DFT results

1. ordered AlP0.2As0.8 (I-4): PBEsol lowest Γ-point phonon frequency excluding acoustic modes (imaginary reported as negative) 111.0 cm-1, ⟨ε∞⟩ 9.267, average lattice thermal conductivity at room temperature 41.72 W/(m·K), lattice contribution to the thermal conductivity normal to the c axis at room temperature 42.04 W/(m·K), κL,c(300 K) 41.09 W/(m·K), direction-averaged lattice contribution to the thermal conductivity at room temperature with every element isotopically pure 41.72 W/(m·K)
2. TaNb2MoCo2 (Fmm2): r²SCAN E_f -0.1 eV per atom